TiW3 (space group Fm-3m, No. 225), on the lattice of W3Mo / DFT-PBEsol / mean Fermi velocity 5.863 10⁵ m/s / Drude plasma energy (mean over directions) 7.542 eV / resistivity times mean free path, ρλ (mean over directions) 6.266 10⁻¹⁶ Ω m²
GaPdZr2 (space group P4/mmm, No. 123) / DFT-PBEsol (remark: doubtful) / mean Fermi velocity 3.408 10⁵ m/s
Ga2PtRu (space group Fm-3m, No. 225) / LAK (remark: doubtful) / mean Fermi velocity 4.472 10⁵ m/s
Ag3Cu (space group Pm-3m, No. 221), on the lattice of PdAg3 / r2SCAN+SOC (remark: doubtful) / mean Fermi velocity 10.21 10⁵ m/s
GaIn (space group Fd-3m, No. 227) / HISS+SOC (remark: doubtful) / mean Fermi velocity 11.96 10⁵ m/s
ZnAu (space group P-6m2, No. 187) / WC (remark: doubtful) / mean Fermi velocity 9.888 10⁵ m/s
TaCu2Al (space group P4/mmm), on the lattice of TaRh2Al / AM05 (remark: doubtful) / mean Fermi velocity 5.845 10⁵ m/s
Tl2Se (space group P-3m1, No. 164), on the lattice of In2Se / vdW-DF-cx (remark: doubtful) / mean Fermi velocity 8.065 10⁵ m/s
TiHfC2 (space group P4/mmm, No. 123) / DFT-PBEsol / mean Fermi velocity 5.182 10⁵ m/s
Sn2Ni (space group Fm-3m, No. 225) / DFT (LDA) (remark: doubtful) / mean Fermi velocity 8.927 10⁵ m/s
Hf2TiRh (space group P4/mmm) / DFT-PBEsol (remark: doubtful) / mean Fermi velocity 2.595 10⁵ m/s
AlZnAgSc (space group F-43m, No. 216), +1% biaxial strain in the (001) plane / DFT (LDA) / mean Fermi velocity 7.843 10⁵ m/s / energy relative to the unstrained cell 0.663 meV/atom / mean in-plane stress, positive in tension 0.871 GPa
Pd2InAl (space group Fm-3m) / DFT (r2SCAN) (remark: doubtful) / mean Fermi velocity 11.52 10⁵ m/s
ZnTaSi2 (space group P4/mmm, No. 123) / DFT-PBEsol (remark: doubtful) / mean Fermi velocity 5.338 10⁵ m/s
YAu2Al (space group Fm-3m) / hybrid DFT (HSE06) (remark: doubtful) / mean Fermi velocity 9.718 10⁵ m/s
ErRbTe2 (space group R-3m, No. 166), on the lattice of KErTe2 / DFT (r2SCAN) / mean Fermi velocity 0.754 10⁵ m/s / spin polarisation near the Fermi level -83.70 % / largest spin moment on one atom 2.699 μB
InCuPd2 (space group P4/mmm, No. 123), on the lattice of Ag2CuIn / DFT (LDA) (remark: doubtful) / mean Fermi velocity 4.642 10⁵ m/s
HfSi (space group Cmcm, No. 63) / DFT (r2SCAN) (remark: doubtful) / mean Fermi velocity 5.478 10⁵ m/s
GaWTaTi (space group F-43m, No. 216), on the lattice of TiTaWAl / DFT-PBEsol (remark: doubtful) / mean Fermi velocity 2.043 10⁵ m/s
W2MoPt (space group P4/mmm) / MS2 (remark: doubtful) / mean Fermi velocity 5.936 10⁵ m/s
AuTi3 (space group I4/mmm, No. 139) / HISS (remark: doubtful) / mean Fermi velocity 2.568 10⁵ m/s
Sn2AuAg (space group P4/mmm, No. 123) / hybrid DFT (HSE06) (remark: doubtful) / mean Fermi velocity 9.883 10⁵ m/s
ZnIn (space group Fd-3m, No. 227) / DFT-PBEsol (remark: doubtful) / mean Fermi velocity 13.07 10⁵ m/s
GaTi3 (space group Pm-3m, No. 221) / HISS (remark: doubtful) / mean Fermi velocity 3.825 10⁵ m/s